crystal, symmetry, case, theory, remark, result
PbSnSe2, R-3m, -, r2SCAN+rVV10, -, bulk modulus 55 GPa
Ag2InGaSe4, I-4, -, "the study of doping limits (r2SCAN, against HSE06's band edges)", -, n-type doping limit below the conduction-band bottom -0.03 eV; p-type doping limit above the valence-band top -0.03 eV; lower doping limit -0.03 eV
Y2Mo4O15, P21/c, (100)-oriented surface, r2SCAN, -, ionization potential 8.42 eV
Ti4Rh3, I4/mmm, (112)-oriented surface, r2SCAN, -, surface energy 2.03 J/m2
La7Ag8ZrO16, Cm, -, r2SCAN, the magnetic order is undecided, magnetic moment 0.03 μB/atom
VFeAs2, Pmc21, -, r2SCAN, -, bulk modulus 86 GPa
Ni3RhSi4, Pm, -, r2SCAN, -, magnetic moment 0.00 μB/atom
V6SiSb, Pm-3, (201)-oriented surface, r2SCAN, -, surface energy 2.30 J/m2
TiNF, Pmmn, -, vdW-DF-cx, -, volume 11.8 Å³/atom
TmYPd, Pnma, (010)-oriented surface, r2SCAN, -, surface energy 1.17 J/m2
Er2HgS4, Fd-3m, -, HSE06, 4f levels left out, calculated band gap 1.20 eV
Ga3SiCN3, Pm, neutral N monovacancy (V_N), r2SCAN, -, change of the net moment by a vacancy 1 μB
Ga2GeSe, I-42d, (110)-oriented surface, r2SCAN+rVV10, -, ionization potential 5.07 eV
Cd11Zn4HfTe16, I-42m, -, r2SCAN+rVV10, -, volume 33.0 Å³/atom
Sr26MnO27, Fm-3m, -, r2SCAN0, the magnetic order is undecided, largest atomic moment 4.51 μB; magnetisation 0.06 T
Zr2InN, P63/mmc, -, r2SCAN+rVV10, -, volume 17.3 Å³/atom
Gd2Co7B3, P6/mmm, (0001) surface, r2SCAN, -, surface energy 2.08 J/m2
Li3Ce4O4S4, I-42m, (103)-oriented surface, r2SCAN, -, surface energy 0.90 J/m2
Au2Zn, I4/mmm, -, r2SCAN, -, shear modulus 17 GPa; Young's modulus 48 GPa
Na2BaTa2O7, I4/mmm, -, HSE06, -, calculated band gap 3.56 eV
SbSiTe3, R-3, -, r2SCAN+D4, -, magnetic moment 0.00 μB/atom
In2SnTe, I-42d, (211) surface, r2SCAN, -, surface energy 0.41 J/m2
CoPd8, I4/mmm, (301)-oriented surface, r2SCAN, -, surface energy 1.55 J/m2
BiTaO4, P-1, -, "an optimally tuned hybrid (PBE-based, with a spin-orbit correction)", -, "calculated excess of the least direct gap over the band gap, by the optimally tuned hybrid 0.01 eV"
Ag2MgGeTe4, I-42m, -, r2SCAN, -, energy of the cheapest swap of two unlike atoms 0.07 eV
KCu2NbS4, Ama2, -, r2SCANh, -, formation energy -1.03 eV/atom
Pt3Al, Pm-3m, -, r2SCAN, -, bulk modulus 248 GPa
ordered In0.5GaAl0.5O3, Pna21, -, r2SCAN, -, density 5.80 g/cm³; energy above competing phases 32 meV/atom; cohesive energy 5.17 eV/atom
Fe2Co3, I4/mmm, -, r2SCAN, -, "spin polarisation of the current, negative for the minority spin 76 %; lowest plasma frequency of any direction 6.70 eV; highest plasma frequency of any direction 6.85 eV; resistivity times mean free path 9.3 10⁻¹⁶ Ω m²; resistivity times mean free path, along the best axis 8.3 10⁻¹⁶ Ω m²; resistivity times mean free path, along the worst axis 12.0 10⁻¹⁶ Ω m²"
CaMnI4, C2/m, -, HSE06, -, calculated least direct gap 3.90 eV
SrCa2In6O12, P-6, -, HSE06, -, magnetic moment 0.00 μB/atom
Zr3Pb, I-4, -, r2SCAN, -, magnetic moment 0.00 μB/atom